[GGA-PBEsol] Ni4Bi3AsP4 [P1]: volume = 17 Å³/atom